First-principles data

With PBEsol, we obtain for Si: silicon with 1 B, 1 N and 2 H added, and 1 Si removed, structure aa47fa an E_rel (start = 0) of -3.25 eV.